germanium (100) surface in the 2×1 reconstruction with one hydrogen atom at each end of every dimer, etch step (*Ge)2(*GeH)GeH + HF(g) → (*Ge)2GeHF + *GeH2 (HF breaking the Ge-Ge dimer bond), 1.28 nm² cell by HSE06-D3(BJ)//r²SCAN+rVV10 with a ωB97M-V cluster correction (remark: r2SCAN+rVV10 missed its lab check on barriers) → activation energy E_a with respect to the adsorbed reactant state 1.59 eV
chlorinated α-Al2O3(0001), with 5.1 terminal Cl and 5.1 bridging OH per nm², etch step *AlCl + HF(g) → *AlCl-F + H (on 1 O) (HF splitting its H-F bond), 1.37 nm² cell by HSE06-D3(BJ)//r²SCAN+rVV10 (remark: not checked against measurements; the saddle may be that of another motion) → activation energy E_a with respect to the adsorbed reactant state 0.33 eV, E(TS) − E(separated reactants) -0.10 eV, E_a,rev 0.18 eV
amorphous SiO2 with 4.1 F per nm², etch step (*O)SiF3 + ClF3(g) → *OClF2 + SiF4(g) (ClF3 breaking the last Si-O back bond; once the site has reacted with 2 HF), at the Si that starts bonded to F at 1.56, F at 1.57, F at 1.57 and O at 1.60 Å, whose 1.60 Å bond breaks, 1.45 nm² cell by HSE06-D3(BJ)//r²SCAN+rVV10 with a ωB97M-V cluster correction (remark: r2SCAN+rVV10 missed its lab check on barriers; a lower path may exist; one patch of a glass that a learned potential made; one site of one small amorphous model; the surface is metastable, as it has a lower form) → activation energy E_a with respect to the adsorbed reactant state 1.36 eV, E(TS) − E(separated reactants) 1.03 eV, reverse activation barrier with respect to the adsorbed final state 0.89 eV
(100)-oriented Si0.5Ge0.5 with a 2×1 surface whose dimer atoms each carry one Cl, etch step (*Ge)GeCl3 + HCl(g) → *GeH + GeCl4(g) (HCl breaking the last Ge-Ge back bond; once the site has reacted with 2 Cl2), at the Ge that starts bonded to Cl at 2.17, Cl at 2.17, Cl at 2.18 and Ge at 2.57 Å, whose 2.57 Å bond breaks, 1.22 nm² cell by HSE06-D3(BJ)//r²SCAN+rVV10 (remark: r2SCAN+rVV10 missed its lab check on barriers; includes the strain of a crowded layer; one random arrangement of the alloy) → activation energy E_a with respect to the adsorbed reactant state 0.83 eV, E(TS) − E(separated reactants) 0.61 eV, overall energy barrier (largest increase from any state to a subsequent one, including desorption) 0.83 eV
β-ZrF4 (100) facet, ligand transfer F* + HCOOH → HCOO* + HF, which hands HCOO to a top Zr atom (originally bonded to 6 F), 1.54 nm² cell by HSE06-D3(BJ)//r²SCAN+rVV10 (remark: r2SCAN+rVV10 missed its lab check on barriers; the saddle may be that of another motion) → energy barrier from the adsorbed state 1.33 eV, energy of the transition state relative to the isolated reactants -0.11 eV, reverse barrier height referenced to the adsorbed products 0.05 eV
bare tetragonal SrTiO3(001), TiO2-ended, etch step *TiF3 + HF(g) → *TiF3-F + H (on 1 O), where F is shared with Ti, Sr and Sr (HF splitting its H-F bond; once the site has reacted with 3 HF), 1.21 nm² cell by rev-vdW-DF2//r²SCAN+rVV10 (remark: not checked against measurements) → barrier height above an intermediate 0.55 eV, energy of the transition state relative to the isolated reactants -0.43 eV
H/Ge(001)-(2×1), H-covered everywhere but the reaction site, reaction SiH2Cl2(g) → SiH2Cl* + Cl* (dissociative adsorption; SiH2Cl goes to the Ge atom and Cl to the Ga atom) at the two atoms of one dimer (bare Ge and bare Ga), 2.56 nm² cell by HSE06-D3(BJ)//r²SCAN+rVV10 with a ωB97M-V cluster correction (remark: r2SCAN+rVV10 missed its lab check on barriers) → energy barrier measured from the adsorbed state 0.79 eV, apparent activation energy (TS relative to the separated reactants) 0.13 eV, overall reaction barrier, maximum energy rise from any state to a subsequent state 0.79 eV
bare Ir(111) facet, reaction CoCp2 → Co(C5H5)* + C5H5* (dissociative adsorption), 1.02 nm² cell by r²SCAN+rVV10 (remark: this method missed its lab check on barriers; a higher saddle may lie on the way; the saddle covers only a later part of the step; the saddle may be that of another motion) → energy barrier measured from the adsorbed state 0.58 eV, apparent activation energy (TS relative to the separated reactants) -1.19 eV
otherwise H-covered Si(110), reaction BH3(g) → BH2* + H* (dissociative adsorption) at two top atoms that face each other across a trough (bare Si and bare Si), 1.25 nm² cell by r²SCAN+rVV10 (remark: this method missed its lab check on barriers; no saddle was found) → ΔE‡ (from the start of the path) 0.00 eV
clean GaSb(110), etch step *Ga + *SbH2 + HBr(g) → *Ga-Br + SbH3(g) (HBr turning SbH2 into SbH3; once the site has reacted with 2 HBr), 1.58 nm² cell by r²SCAN+rVV10 (remark: not checked against measurements; a higher saddle may lie on the way; the barrier may be largely the molecule's release from another site; the saddle covers only a later part of the step) → activation energy E_a with respect to the adsorbed reactant state 0.64 eV, E(TS) − E(separated reactants) 0.11 eV
pristine GaAs(110) surface, reaction AlMe3 → AlMe2* + Me* (dissociative adsorption), 1.35 nm² cell by r²SCAN+rVV10 (remark: this method missed its lab check on barriers) → energy barrier measured from the adsorbed state 0.25 eV, apparent activation energy (TS relative to the separated reactants) -0.98 eV, E_a,rev 0.33 eV
non-crystalline Nb2O5, reaction Nb-O + NH3 → Nb-NH2 + H-O of one molecule with one Nb-O bond, at one 2.01 Å bond picked as typical, with the attacked Nb bonded to 5 O, and the leaving O to 3 Nb at angles of 105° and 124° to the bond by PBE0-D3(BJ) on r²SCAN+rVV10 geometries (remark: barely checked against measurements; a learned potential made the glass; other bonds change too; probably about 0.2 eV too low, to judge by coupled cluster on molecules; the search is unsure in glasses with a metal; includes the molecule's move from another atom, where it may react more easily) → activation energy relative to the molecule's lowest-energy state next to the bond 1.74 eV
pristine InAs(110) surface, reaction NH3 → NH2* + H* (dissociative adsorption), 1.57 nm² cell by rev-vdW-DF2//r²SCAN+rVV10 (remark: r2SCAN+rVV10 missed its lab check on barriers) → energy barrier measured from the adsorbed state 2.02 eV, apparent activation energy (TS relative to the separated reactants) 1.03 eV, E_a,rev 0.40 eV
hydroxylated bixbyite In2O3(111) with 3.4×10¹⁴ cm⁻² bridging OH groups, reaction O-SnMe3* + H2O → O-SnMe2(OH)* + CH4 (co-reactant's ligand exchange; following O-H* + SnMe4 → O-SnMe3* + CH4; the grafted Sn is bonded to one O of the surface), 1.78 nm² cell by ωB97M-V//r²SCAN+rVV10 (remark: r2SCAN+rVV10 missed its lab check on barriers; a higher saddle may lie on the way; the barrier may be largely the molecule's release from another site) → energy barrier measured from the adsorbed state 1.65 eV, apparent activation energy (TS relative to the separated reactants) 0.64 eV, E_b,rev referenced to the adsorbed products 1.62 eV
bare rutile TiO2(110), etch step *OH + *OH → *O + H2O(g) (H2O forming from OH and a neighbouring OH; once the site has reacted with 2 HCl), 1.15 nm² cell by RPBE//r²SCAN+rVV10 (remark: not checked against measurements; sensitive to the slab's thickness; the initial surface may have a lower form) → ΔE‡ 1.15 eV, reverse barrier height referenced to the adsorbed products 0.88 eV
surface-fluorinated wurtzite ZnO(10-10), θ(F) = 11.9 nm⁻², ligand transfer F* + SiH4 → H* + SiH3F, which hands H to a top Zn atom (originally bonded to 4 F and 1 O), 1.34 nm² cell by HSE06-D3(BJ)//r²SCAN+rVV10 (remark: r2SCAN+rVV10 missed its lab check on barriers; the surface is metastable, as it has a lower form) → energy barrier from the adsorbed state 0.65 eV, energy of the transition state relative to the isolated reactants 0.31 eV, reverse barrier height referenced to the adsorbed products 0.71 eV, overall barrier including desorption (largest rise from any state to a later one) 0.65 eV
LiF(100) facet, ligand transfer F* + Zn(C2H5)2 → C2H5* + ZnF(C2H5), which hands C2H5 to a top Li atom (originally bonded to 5 F), 1.18 nm² cell by HSE06-D3(BJ)//r²SCAN+rVV10 (remark: r2SCAN+rVV10 missed its lab check on barriers; no saddle was found) → energy barrier from the adsorbed state 3.13 eV
OH-functionalized amorphous InGaZnO4 (6.9 groups/nm²), reaction O-H* + SiHCl3 → O-SiHCl2* + HCl (first ligand exchange), 1.16 nm² cell by RPBE//r²SCAN+rVV10 (remark: r2SCAN+rVV10 missed its lab check on barriers; a higher saddle may lie on the way; one patch of a glass that a learned potential made; other bonds change too) → reaction barrier with respect to the adsorbed initial state -0.25 eV
pristine InP(110) surface, reaction TiCl4 → TiCl3* + Cl* (dissociative adsorption), 1.47 nm² cell by RPBE//r²SCAN+rVV10 (remark: r2SCAN+rVV10 missed its lab check on barriers) → energy barrier measured from the adsorbed state 0.04 eV, apparent activation energy (TS relative to the separated reactants) 0.21 eV, E_a,rev 0.15 eV, overall reaction barrier, maximum energy rise from any state to a subsequent state 0.21 eV
bare Al(111) facet, reaction AlMe3 → AlMe2* + Me* (dissociative adsorption), 1.10 nm² cell by rev-vdW-DF2//r²SCAN+rVV10 (remark: r2SCAN+rVV10 missed its lab check on barriers) → energy barrier measured from the adsorbed state 0.18 eV, apparent activation energy (TS relative to the separated reactants) -0.47 eV, E_a,rev 0.06 eV, overall reaction barrier, maximum energy rise from any state to a subsequent state 0.18 eV
5-coordinate surface site on α-AlF3(01-12), ligand transfer F* + AlCl(CH3)2 → Cl* + AlF(CH3)2, which hands Cl to a top Al atom (originally bonded to 5 F; already with 1 Cl in place of as many F), 1.92 nm² cell by rev-vdW-DF2//r²SCAN+rVV10 (remark: r2SCAN+rVV10 missed its lab check on barriers; a lower path may exist; other bonds change too; the products lie above the transition state; the saddle covers only part of the step; the saddle may be that of another motion) → ΔE‡ relative to the initial state 0.14 eV, energy of the transition state relative to the isolated reactants -0.99 eV
hydrogen-covered diamond (001) with 2×1 periodicity, reaction Cl(g) + H* → HCl(g) (abstraction by a radical) at a surface C atom, 1.01 nm² cell by rev-vdW-DF2//r²SCAN+rVV10 (remark: r2SCAN+rVV10 missed its lab check on barriers; no saddle was found) → energy barrier measured from the adsorbed state 1.04 eV
LaF3(0001) facet, ligand transfer F* + SiBr(CH3)3 → Br* + SiF(CH3)3, which hands Br to a top La atom (originally bonded to 9 F), 1.33 nm² cell by HSE06-D3(BJ)//r²SCAN+rVV10 (remark: r2SCAN+rVV10 missed its lab check on barriers) → energy barrier from the adsorbed state 0.74 eV, energy of the transition state relative to the isolated reactants -0.01 eV, reverse barrier height referenced to the adsorbed products 0.49 eV
amorphous Si3N4 with 4.3 × 10¹⁴ F/cm² and 4.3 × 10¹⁴ NH/cm², etch step (*N)3SiF + CH3F(g) → (*N)2SiF2 + *N(CH3) (CH3F breaking the Si-N back bond), at the Si that starts bonded to F at 1.58, N at 1.73, N at 1.77 and N at 1.80 Å, whose 1.80 Å bond breaks, 1.16 nm² cell by r²SCAN+rVV10 (remark: this method missed its lab check on barriers; a lower path may exist; a structure isn't fully relaxed; its edge-sharing tetrahedra may be unusually reactive; one patch of a glass that a learned potential made; one site of one small amorphous model; the surface is metastable, as it has a lower form) → activation energy E_a with respect to the adsorbed reactant state 2.25 eV, E(TS) − E(separated reactants) 1.85 eV, E_a,rev 3.05 eV, effective barrier (largest energy rise from an earlier to a later state along the pathway) 2.25 eV
fluorinated monoclinic HfO2(-111), with 18.3 F per nm², ligand transfer F* + CCl4 → Cl* + CFCl3, which hands Cl to a top Hf atom (originally bonded to 5 F and 3 O), 1.31 nm² cell by ωB97M-V//r²SCAN+rVV10 (remark: r2SCAN+rVV10 missed its lab check on barriers; a lower path may exist; the starting site has a lower form; the surface is metastable, as it has a lower form) → energy barrier from the adsorbed state 1.11 eV, energy of the transition state relative to the isolated reactants 0.62 eV, reverse barrier height referenced to the adsorbed products 0.27 eV
AlN(10-10), with one OH on each top Al and one H on each top N, etch step *Al + *NH + HCl(g) + H2O(g) → *Al-Cl + *NH-H + H2O(g) (HCl splitting its H-Cl bond over Al and NH, with H2O as the proton's relay), 0.93 nm² cell by r²SCAN+rVV10 (remark: not checked against measurements; a higher saddle may lie on the way; a lower path may exist; the saddle covers only a later part of the step; the surface is metastable, as it has a lower form) → activation energy E_a with respect to the adsorbed reactant state 2.29 eV, E(TS) − E(separated reactants) 1.20 eV
4H-SiC(0001), with one H on each top Si atom, etch step (*C)SiH3 + *Si-H → *C-*Si + SiH4(g), where the two that stay were already bonded before the step (SiH4 leaving, with a neighbour's H; once the site has reacted with 2 H2), 0.98 nm² cell by HSE06-D3(BJ)//r²SCAN+rVV10 (remark: r2SCAN+rVV10 missed its lab check on barriers; on the hexagonally stacked one of this polytype's two terraces) → kinetic barrier 1.30 eV, overall energy barrier (largest increase from any state to a subsequent one, including desorption) 1.45 eV
bare zinc-blende ZnS(110), etch step *SH + *SH → *S + H2S(g) (H2S forming from SH and a neighbouring SH; once the site has reacted with 2 HF), 1.22 nm² cell by rev-vdW-DF2//r²SCAN+rVV10 (remark: not checked against measurements; a higher saddle may lie on the way; a lower path may exist; the initial surface may have a lower form; the saddle covers only a later part of the step; the saddle may be that of another motion) → ΔE‡ relative to the initial state 1.38 eV
bare Pt(111) facet, reaction WCl5 → WCl4* + Cl* (dissociative adsorption), 1.07 nm² cell by RPBE//r²SCAN+rVV10 (remark: r2SCAN+rVV10 missed its lab check on barriers; its electronic state is in doubt) → activation barrier, largest rise from a minimum to a saddle 0.11 eV, apparent activation energy (TS relative to the separated reactants) 0.00 eV, reverse activation barrier, largest minimum-to-saddle rise 0.75 eV
hydroxylated monoclinic-phase ZrO2(001) at 7.5 bridging OH per nm², reaction O-Ta(NMe2)4* + H2O → O-Ta(NMe2)3(OH)* + HNMe2 (co-reactant's ligand exchange; following O-H* + Ta(NMe2)5 → O-Ta(NMe2)4* + HNMe2; the grafted Ta is bonded to two O of the surface), 1.07 nm² cell by r²SCAN+rVV10 (remark: this method missed its lab check on barriers; a higher saddle may lie on the way; the barrier may be largely the molecule's release from another site; the saddle covers only a later part of the step) → reaction barrier with respect to the adsorbed initial state 0.89 eV, ΔE‡ relative to separated reactants 0.13 eV
H/Ge(001)-(2×1), H-covered everywhere but the reaction site, reaction Br* + H* → HBr(g) (recombinative desorption) at neighbouring atoms of two dimers in one row (Ge-Br and Sn-H), 2.56 nm² cell by RPBE//r²SCAN+rVV10 (remark: r2SCAN+rVV10 missed its lab check on barriers; the saddle may be that of another motion) → forward reaction barrier, E_a,fwd 1.40 eV, E_b,rev referenced to the adsorbed products 0.00 eV, overall energy barrier including desorption (largest rise from any state to a later one) 1.40 eV
bare tetragonal W2N(001), of the β-Mo2N type, etch step *W + *NH2 + HF(g) → *W-F + NH3(g) (HF turning NH2 into NH3; once the site has reacted with 2 HF), 1.46 nm² cell by r²SCAN+rVV10 (remark: not checked against measurements; the surface is metastable, as it has a lower form) → energy barrier from the adsorbed state 0.74 eV, energy of the transition state relative to the isolated reactants -0.19 eV, reverse barrier height referenced to the adsorbed products 1.34 eV